Simulation summary

YScB4 (space group P6/mmm) / r2SCAN / elastic constant (C11) 434 GPa / elastic constant (C12) 40.4 GPa / elastic constant (C13) 74.1 GPa / elastic constant (C33) 374 GPa / elastic constant (C44) 176 GPa
HfTi2Ge (space group Cmcm) / r2SCAN / elastic constant (C11) 184 GPa / elastic constant (C12) 72.7 GPa / elastic constant (C13) 123 GPa / elastic constant (C22) 267 GPa / elastic constant (C23) 72.6 GPa / elastic constant (C33) 184 GPa
Sc6Ni13Ga4 (space group Im-3m) / r2SCAN / absorption of a small sphere in water (400 to 700 nm) 16 μm²/μm³ / absorption of a small sphere in water (700 to 1350 nm) 4.2 μm²/μm³
Y2NiCuC (space group P4/mmm) / r2SCAN / field gradient Vzz (Cu) -0.91 ×10²¹ V/m² / field gradient's asymmetry (Cu) 0.00 / quadrupole coupling size (Cu) 4.84 MHz / highest NQR line (Cu) 2.42 MHz / field gradient Vzz (C) -2.08 ×10²¹ V/m² / field gradient's asymmetry (C) 0.00
Pd8Bi2As (space group C2/m) / r2SCAN / states at the Fermi level per eV per atom of its element (Pd 4d) 0.35 / states at the Fermi level per eV per atom of its element (Bi 6s) 0.077 / states at the Fermi level per eV per atom of its element (Bi 6p) 0.49 / states at the Fermi level per eV per atom of its element (As 4s) 0.13 / states at the Fermi level per eV per atom of its element (As 4p) 0.43
Ca2AlRhO5 (space group Cmc2_1) / r2SCAN / distance to the next valence band 0.03 eV
C12H24CdCl6N4O2 (space group P-1) / r²SCAN + spin-orbit coupling / r2SCAN gap with the coupling 2.94 eV
Nb4W5Mo (space group P4/mmm) / r2SCAN (remark: metallic, and in good metals electrons carry most of the heat) / bulk over shear modulus 2.66 / longitudinal sound speed 5.25 km/s / transverse sound speed 2.63 km/s / mean sound speed 2.95 km/s / Debye temperature 344 K / minimum lattice thermal conductivity 0.90 W/(m K)